Computed values

We ran LAK on r2SCAN geometries on an O atom (bonded to 1 In and 3 Zn; 3.07 Å from the defect) at an O vacancy (charge 0; the missing O was bonded to 1 Ga and 2 Zn; nearest metals Ga at 1.6 Å, Zn at 1.7 Å, Zn at 2.1 Å, Zn at 2.9 Å and Ga at 3.0 Å) in InGaZnO4 in a low-density amorphous state at 5.24 g/cm³ (remark: such values missed their lab check; a learned potential made the glass; includes a lasting rearrangement of the glass) and found that its quadrupole coupling C_Q of ¹⁷O is 1.71 MHz.